r2SCAN meta-GGA gives Ni2SrGe2 (001) [I4/mmm] (terminated by half a plane of Sr over Ge) a change in distance of the outermost Sr atoms from the slab midplane on relaxation of -0.25 Å. r2SCAN meta-GGA gives the (010) surface of BaRhIn3 [Cmmm] (ending in Ba over 2 In) a change in distance of the outermost Ba atoms from the slab midplane on relaxation of -0.22 Å.